Pm-3m CoAl(110) on Fm-3m TiC(100); r2SCAN+rVV10; ideal work of separation (W_sep) 2.81 J/m²; shortest nearest-neighbor distance across the interface 2.03 Å; contact potential difference Φ(CoAl) − Φ(TiC) 0.365 eV
Li3N(10-10) (P6/mmm)/GaP(110) (F-43m) interface; r2SCAN+rVV10; ideal work of separation (W_sep) 1.25 J/m²; shortest nearest-neighbor distance across the interface 1.91 Å; dipole potential step across the interface -1.57 eV
Fe3O4(111) (Fd-3m)/In(101) (I4/mmm) interface; r2SCAN+rVV10; ideal work of separation (W_sep) 1.39 J/m²; shortest nearest-neighbor distance across the interface 2.24 Å; contact potential difference Φ(Fe3O4) − Φ(In) 0.724 eV
P4mm PbTiO3(100) on F-43m CdSe(110); r2SCAN+rVV10; ideal work of separation (W_sep) 0.682 J/m²; shortest nearest-neighbor distance across the interface 2.32 Å; dipole potential step across the interface -1.22 eV
Im-3m V(100) on Fm-3m Rh(100); r2SCAN+rVV10; ideal work of separation (W_sep) 5.98 J/m²; shortest nearest-neighbor distance across the interface 2.31 Å; contact potential difference Φ(V) − Φ(Rh) -1.36 eV
Cs2HgO2(001) (I4/mmm)/BaHCl(001) (P4/nmm) interface, coincidence cell 2; r2SCAN+rVV10; ideal work of separation (W_sep) 0.159 J/m²; shortest nearest-neighbor distance across the interface 3.51 Å; dipole potential step across the interface -0.518 eV
Pnma LaYO3(110) on Immm RbO(011), fit 3; r2SCAN+rVV10; ideal work of separation (W_sep) 0.505 J/m²; shortest nearest-neighbor distance across the interface 2.40 Å; dipole potential step across the interface 1.18 eV
RuAl(110) on NaCl(110) (rock salt structure); r2SCAN+rVV10 (remark: this method failed a lab check: a work of adhesion's change between two substrates); separation work 0.530 J/m²; W_adh (upper limit 2 × metal surface energy) 0.530 J/m²; contact angle 144 °
Pt(110) (Fm-3m)/Hf5Te4(110) (I4/m) interface; r2SCAN+rVV10; ideal work of separation (W_sep) 3.34 J/m²; shortest nearest-neighbor distance across the interface 2.56 Å; contact potential difference Φ(Pt) − Φ(Hf5Te4) 1.96 eV
PbSe(100) (Fm-3m)/HfO2(111) (Fm-3m) interface; r2SCAN+rVV10; ideal work of separation (W_sep) 0.494 J/m²; shortest nearest-neighbor distance across the interface 2.62 Å; dipole potential step across the interface -0.599 eV
Pmn21 Cu2ZnSiS4(010) on Fm-3m LiI(111); r2SCAN+rVV10; ideal work of separation (W_sep) 0.342 J/m²; shortest nearest-neighbor distance across the interface 2.48 Å; dipole potential step across the interface 0.425 eV
SrAg5(0001) (P6/mmm)/CoSi2(111) (Fm-3m) interface, coincidence cell 2; r2SCAN+rVV10; ideal work of separation (W_sep) 2.19 J/m²; shortest nearest-neighbor distance across the interface 2.39 Å; contact potential difference Φ(SrAg5) − Φ(CoSi2) -1.48 eV
TiSi(110) (Pnma)/YCo5(10-10) (P6/mmm) interface; r2SCAN+rVV10; ideal work of separation (W_sep) 3.86 J/m²; shortest nearest-neighbor distance across the interface 2.24 Å; contact potential difference Φ(TiSi) − Φ(YCo5) -0.775 eV
MoN(11-20) (P63mc)/ZnGa2O4(111) (Fd-3m) interface, coincidence cell 2; r2SCAN+rVV10 (remark: this method failed a lab check: work of separation); ideal work of separation (W_sep) 2.34 J/m²
Lu2WO6(100) (P2/c)/Si(100) (Fd-3m) interface, coincidence cell 2; r2SCAN+rVV10; ideal work of separation (W_sep) 1.63 J/m²; shortest nearest-neighbor distance across the interface 1.66 Å; dipole potential step across the interface -1.19 eV
V2AlC(0001) (P63/mmc)/ScNiSb(110) (F-43m) interface; r2SCAN+rVV10 (remark: this method failed a lab check: work of separation); ideal work of separation (W_sep) 3.59 J/m²